Relaxed structures from a DFT study of Ca on Hf's site next to W on Hf's site in HfO2 (P21/c)

They can include metastable forms and reference structures, such as a clean host or a free molecule. Learned potentials proposed many of the starting structures, and made any amorphous part.

A periodic cell (CaHf46O96W), relaxed in r2SCAN:
144
Lattice="-4.2421 10.3633 -5.2226 4.2421 10.3633 5.2226 11.0983 -5.1817 -5.2226" pbc="T T T"
Hf 7.75 7.555 -8.893
O 6.089 6.508 -8.028
O 6.58 3.828 -7.832
O 6.658 9.142 -7.722
O 8.472 1.77 -6.992
O 3.366 6.925 -7.01
O 8.484 7.053 -7.031
Hf 5.086 2.816 -6.757
Hf -0.021 7.99 -6.741
Hf 5.131 7.954 -6.737
Hf 7.305 0.207 -6.317
Ca 7.305 5.341 -6.346
Hf 2.198 5.402 -6.315
Hf 2.212 10.578 -6.307
Hf 7.317 10.582 -6.306
O 9.072 9.573 -6.067
O 9.035 -0.853 -6.038
O 3.92 4.341 -6.049
O -1.191 9.494 -6.023
O 3.929 9.499 -6.035
O 9.241 4.357 -5.877
O 10.853 -3.852 -5.363
O 5.724 1.292 -5.342
O 10.872 1.359 -5.328
O 0.618 6.521 -5.336
O 10.815 6.473 -5.304
O 0.629 11.701 -5.338
O 5.727 11.706 -5.331
O 10.848 11.708 -5.321
O 5.716 6.583 -5.211
O 6.152 3.758 -5.073
O 1.122 9.034 -5.095
O 6.256 9.06 -5.109
O 8.058 0.901 -4.424
O 2.917 6.033 -4.4
O -2.182 11.223 -4.406
O 2.94 11.232 -4.417
O 8.039 11.213 -4.391
O 8.256 5.989 -4.216
Hf 9.765 -0.216 -4.124
W 9.722 4.919 -4.128
Hf 4.673 4.973 -4.144
Hf 4.653 10.139 -4.143
Hf 9.772 10.139 -4.143
Hf -0.461 10.151 -4.127
Hf 9.773 15.336 -4.125
Hf 6.807 2.341 -3.725
Hf 12.016 2.365 -3.684
Hf 11.989 7.55 -3.715
Hf 1.768 7.55 -3.699
Hf 6.836 7.578 -3.679
Hf 1.757 12.744 -3.7
Hf 6.868 12.735 -3.691
Hf 11.962 12.757 -3.694
O 8.646 3.517 -3.488
O 8.606 8.597 -3.459
O -1.597 13.826 -3.465
O 8.573 -1.691 -3.415
O 3.488 3.452 -3.422
O 3.487 8.631 -3.416
O -1.649 8.667 -3.375
O 3.493 13.81 -3.439
O 8.529 13.844 -3.428
O 10.416 6.332 -2.812
O 5.298 1.253 -2.734
O 10.405 1.284 -2.723
O 0.186 6.435 -2.72
O 5.292 6.421 -2.677
O 0.193 11.619 -2.717
O 5.29 11.598 -2.717
O 10.422 11.571 -2.716
O 5.304 16.802 -2.737
O 5.785 -1.249 -2.491
O 0.68 3.924 -2.495
O 5.815 3.92 -2.496
O 10.831 3.96 -2.547
O 0.682 9.1 -2.466
O 5.81 9.081 -2.514
O 10.899 9.063 -2.497
O 0.706 14.305 -2.511
O 5.783 14.289 -2.503
O 2.505 1.731 -1.799
O 7.62 1.747 -1.826
O 12.699 1.779 -1.773
O 2.488 6.916 -1.784
O 7.595 6.921 -1.789
O 12.693 6.924 -1.801
O 2.495 12.094 -1.799
O 7.601 12.088 -1.794
O 2.497 17.272 -1.795
Hf -0.892 2.806 -1.521
Hf 4.22 2.817 -1.523
Hf 9.343 2.786 -1.492
Hf -0.865 7.954 -1.527
Hf 4.214 7.979 -1.512
Hf 9.313 7.993 -1.528
Hf -0.916 13.169 -1.545
Hf 4.221 13.173 -1.526
Hf 1.324 0.223 -1.089
Hf 1.331 5.384 -1.079
Hf 6.431 5.394 -1.079
Hf 11.561 5.399 -1.082
Hf 1.326 10.589 -1.078
Hf 6.431 10.582 -1.091
Hf 1.321 15.762 -1.078
O 3.064 4.337 -0.823
O 8.166 4.318 -0.838
O 13.268 4.327 -0.82
O 3.043 9.498 -0.809
O 8.159 9.489 -0.825
O 3.049 14.683 -0.816
O 9.971 6.516 -0.153
O 4.865 6.525 -0.091
O 4.87 11.7 -0.117
O 5.365 3.85 0.107
O 10.471 3.839 0.092
O 0.237 3.857 0.115
O 5.36 9.029 0.102
O 10.47 9.025 0.113
O 0.251 14.196 0.112
O 5.359 14.209 0.109
O 0.255 19.399 0.08
O 0.278 9.085 0.23
O 2.068 6.041 0.827
O 7.176 6.036 0.818
O 12.265 6.046 0.805
O 2.085 11.249 0.8
O 7.173 11.217 0.808
O 2.064 16.406 0.827
Hf 3.805 4.971 1.097
Hf 8.901 4.967 1.079
Hf 8.893 10.133 1.086
Hf 3.797 10.153 1.084
Hf 3.781 15.326 1.084
Hf 6 7.555 1.53
Hf 11.126 7.564 1.528
Hf 6.01 12.743 1.522
O 2.624 8.644 1.807
O 7.725 8.626 1.795
O 2.613 13.812 1.796
O 4.422 6.449 2.516
O 4.432 11.626 2.491
O 4.936 9.115 2.711
Hf 3.365 8.001 3.706

A periodic cell (CaHf46O96W, charge -1, net moment 1 μB), relaxed in r2SCAN:
144
Lattice="-4.2421 10.3633 -5.2226 4.2421 10.3633 5.2226 11.0983 -5.1817 -5.2226" pbc="T T T"
Hf 7.744 7.56 -8.931
O 6.229 6.399 -7.89
O 6.703 3.961 -7.694
O 6.672 9.086 -7.719
O 8.49 1.713 -7.018
O 3.355 6.908 -7.02
O 8.45 6.868 -6.997
Hf -0.016 7.989 -6.752
Hf 5.114 2.829 -6.739
Hf 5.078 7.991 -6.747
Hf 7.311 0.22 -6.307
Hf 2.189 5.394 -6.301
W 7.34 5.436 -6.29
Hf 2.18 10.574 -6.316
Hf 7.315 10.583 -6.319
O 8.891 4.33 -6.225
O -1.183 9.516 -6.055
O 9.036 -0.869 -6.04
O 3.903 4.306 -6.026
O 3.917 9.503 -6.043
O 9.026 9.474 -6.027
O 5.666 6.504 -5.38
O 10.947 6.61 -5.372
O 10.857 -3.842 -5.31
O 5.737 1.347 -5.339
O 10.817 1.315 -5.331
O 0.62 6.518 -5.328
O 0.62 11.699 -5.332
O 5.744 11.693 -5.334
O 10.852 11.705 -5.333
O 6.256 3.879 -5.138
O 1.119 9.02 -5.128
O 6.219 9.024 -5.113
O 7.836 6.012 -4.537
O 8.013 0.796 -4.383
O 2.926 6.037 -4.4
O -2.178 11.22 -4.397
O 2.92 11.209 -4.397
O 8.047 11.222 -4.406
Hf 9.769 -0.221 -4.135
Hf 4.665 4.969 -4.147
Ca 9.776 5.019 -4.125
Hf -0.449 10.146 -4.141
Hf 4.653 10.16 -4.14
Hf 9.776 10.151 -4.127
Hf 9.782 15.321 -4.13
Hf 6.9 2.376 -3.68
Hf 11.952 2.413 -3.708
Hf 11.997 7.548 -3.689
Hf 1.758 7.562 -3.699
Hf 6.843 7.582 -3.702
Hf 1.759 12.73 -3.697
Hf 6.877 12.74 -3.698
Hf 12.001 12.739 -3.693
O -1.597 8.601 -3.465
O 8.611 8.597 -3.451
O 8.62 -1.772 -3.439
O 8.596 3.313 -3.405
O 3.492 3.45 -3.427
O 3.494 8.627 -3.436
O -1.633 13.8 -3.415
O 3.48 13.814 -3.425
O 8.619 13.814 -3.42
O 5.28 1.242 -2.714
O 10.423 1.224 -2.718
O 5.294 6.446 -2.73
O 0.182 6.451 -2.712
O 0.178 11.622 -2.732
O 5.305 11.624 -2.725
O 10.412 11.646 -2.726
O 5.292 16.794 -2.712
O 10.503 6.532 -2.615
O 5.803 -1.264 -2.513
O 0.694 3.939 -2.498
O 5.793 3.93 -2.505
O 0.689 9.124 -2.541
O 5.793 9.117 -2.5
O 10.907 9.146 -2.504
O 0.68 14.287 -2.49
O 5.792 14.286 -2.487
O 10.993 3.856 -2.413
O 2.494 1.742 -1.784
O 7.582 1.717 -1.755
O 12.753 1.696 -1.804
O 2.494 6.922 -1.795
O 7.627 6.887 -1.835
O 12.8 6.876 -1.795
O 2.502 12.093 -1.802
O 7.619 12.102 -1.793
O 2.5 17.282 -1.795
Hf 9.333 2.812 -1.551
Hf -0.881 2.809 -1.523
Hf 4.225 2.809 -1.525
Hf -0.893 8.011 -1.525
Hf 4.218 7.996 -1.522
Hf 9.362 7.966 -1.531
Hf -0.855 13.184 -1.505
Hf 4.216 13.167 -1.52
Hf 1.328 0.215 -1.083
Hf 1.317 5.416 -1.078
Hf 6.443 5.398 -1.093
Hf 11.556 5.39 -1.094
Hf 1.312 10.57 -1.077
Hf 6.452 10.588 -1.086
Hf 1.327 15.768 -1.082
O 3.046 4.326 -0.814
O 8.164 4.324 -0.814
O 13.302 4.314 -0.801
O 3.077 9.523 -0.825
O 8.167 9.507 -0.829
O 3.053 14.689 -0.812
O 4.863 6.517 -0.117
O 9.974 6.506 -0.08
O 4.874 11.703 -0.109
O 0.311 8.965 0.005
O 0.255 3.843 0.115
O 5.354 3.847 0.114
O 10.47 3.853 0.144
O 5.372 9.025 0.113
O 10.473 9.013 0.103
O 5.354 14.211 0.12
O 0.254 14.253 0.122
O 0.262 19.393 0.126
O 2.052 6.048 0.814
O 7.175 6.048 0.805
O 12.304 6.036 0.824
O 2.076 11.211 0.827
O 7.178 11.223 0.82
O 2.064 16.407 0.814
Hf 3.769 4.968 1.084
Hf 8.903 4.959 1.092
Hf 3.791 10.144 1.09
Hf 8.909 10.147 1.077
Hf 3.79 15.333 1.096
Hf 11.113 7.542 1.52
Hf 6.005 7.555 1.521
Hf 6.008 12.741 1.527
O 2.625 8.621 1.787
O 7.734 8.632 1.79
O 2.626 13.821 1.801
O 4.44 6.429 2.494
O 4.447 11.617 2.505
O 4.929 9.106 2.729
Hf 3.346 7.984 3.694

A periodic cell (CaHf46O96W, charge -2, net moment 2 μB), relaxed in r2SCAN:
144
Lattice="-4.2421 10.3633 -5.2226 4.2421 10.3633 5.2226 11.0983 -5.1817 -5.2226" pbc="T T T"
Hf 7.751 7.548 -8.891
O 6.093 6.505 -8.031
O 6.579 3.827 -7.827
O 6.661 9.136 -7.726
O 8.48 1.723 -7.022
O 3.356 6.921 -7.006
O 8.498 7.039 -7.05
Hf 5.085 2.813 -6.753
Hf 5.131 7.949 -6.733
Hf -0.02 7.991 -6.744
Hf 7.308 0.211 -6.318
Ca 7.314 5.339 -6.303
Hf 2.191 5.401 -6.308
Hf 2.211 10.575 -6.304
Hf 7.306 10.592 -6.313
O 9.063 9.562 -6.056
O 9.035 -0.872 -6.031
O 3.898 4.329 -6.048
O -1.189 9.499 -6.029
O 3.93 9.492 -6.034
O 9.183 4.256 -5.9
O 10.861 -3.854 -5.363
O 5.731 1.287 -5.354
O 10.853 1.333 -5.329
O 0.61 6.521 -5.335
O 10.839 6.508 -5.308
O 0.628 11.697 -5.332
O 5.727 11.704 -5.343
O 10.852 11.717 -5.328
O 5.648 6.577 -5.234
O 6.118 3.749 -5.07
O 1.118 9.024 -5.107
O 6.268 9.044 -5.118
O 8.043 0.857 -4.413
O 2.901 6.017 -4.393
O -2.176 11.221 -4.41
O 2.933 11.21 -4.398
O 8.045 11.24 -4.409
W 9.793 4.958 -4.159
O 8.157 6.05 -4.235
Hf 9.767 -0.223 -4.125
Hf 4.674 4.973 -4.144
Hf -0.459 10.143 -4.126
Hf 4.674 10.129 -4.146
Hf 9.767 10.143 -4.134
Hf 9.77 15.334 -4.126
Hf 6.878 2.38 -3.708
Hf 11.988 2.385 -3.704
Hf 1.763 7.548 -3.697
Hf 6.896 7.509 -3.706
Hf 11.971 7.537 -3.694
Hf 1.759 12.733 -3.695
Hf 6.859 12.739 -3.709
Hf 11.962 12.754 -3.69
O -1.6 13.834 -3.465
O 8.574 -1.705 -3.414
O 8.592 3.45 -3.418
O 3.478 3.453 -3.418
O 3.491 8.619 -3.432
O -1.644 8.652 -3.396
O 8.596 8.659 -3.414
O 3.488 13.801 -3.436
O 8.521 13.855 -3.427
O 5.302 1.258 -2.725
O 10.413 1.273 -2.728
O 0.203 6.417 -2.726
O 5.296 6.423 -2.681
O 10.412 6.451 -2.692
O 0.191 11.615 -2.717
O 5.288 11.614 -2.729
O 10.406 11.586 -2.723
O 5.293 16.803 -2.72
O 5.789 -1.25 -2.494
O 0.686 3.917 -2.494
O 5.793 3.927 -2.481
O 10.896 3.959 -2.545
O 0.688 9.103 -2.504
O 5.797 9.107 -2.507
O 10.919 9.093 -2.493
O 0.702 14.302 -2.505
O 5.777 14.294 -2.503
O 2.503 1.731 -1.795
O 7.61 1.733 -1.783
O 12.714 1.763 -1.79
O 2.494 6.924 -1.784
O 12.737 6.901 -1.802
O 2.492 12.101 -1.793
O 7.595 12.09 -1.805
O 2.492 17.282 -1.788
O 7.578 6.954 -1.741
Hf -0.885 2.806 -1.521
Hf 4.229 2.813 -1.526
Hf 9.322 2.83 -1.545
Hf -0.876 7.981 -1.505
Hf 4.233 7.989 -1.528
Hf 9.331 7.983 -1.522
Hf -0.914 13.173 -1.537
Hf 4.217 13.166 -1.527
Hf 1.324 0.221 -1.09
Hf 1.33 5.393 -1.082
Hf 6.432 5.403 -1.082
Hf 11.539 5.411 -1.092
Hf 1.317 10.572 -1.075
Hf 6.441 10.576 -1.098
Hf 1.317 15.763 -1.077
O 3.064 4.338 -0.827
O 8.152 4.331 -0.807
O 13.267 4.326 -0.82
O 3.073 9.522 -0.832
O 8.164 9.511 -0.812
O 3.05 14.688 -0.822
O 4.865 6.529 -0.096
O 9.959 6.512 -0.102
O 4.875 11.7 -0.121
O 5.361 3.846 0.115
O 10.463 3.85 0.089
O 0.246 3.852 0.114
O 0.367 9.03 0.121
O 5.368 9.028 0.108
O 10.47 9.011 0.113
O 0.25 14.21 0.123
O 5.35 14.206 0.111
O 0.255 19.403 0.082
O 2.066 6.049 0.817
O 7.161 6.028 0.842
O 12.27 6.052 0.804
O 2.087 11.242 0.804
O 7.175 11.221 0.816
O 2.064 16.404 0.817
Hf 3.799 4.974 1.091
Hf 8.897 4.967 1.088
Hf 3.794 10.151 1.077
Hf 8.908 10.151 1.082
Hf 3.777 15.323 1.089
Hf 6.002 7.56 1.53
Hf 11.122 7.558 1.534
Hf 6.011 12.741 1.522
O 2.636 8.635 1.793
O 7.729 8.63 1.795
O 2.611 13.814 1.8
O 4.426 6.445 2.511
O 4.439 11.619 2.487
O 4.937 9.114 2.714
Hf 3.351 8.004 3.7
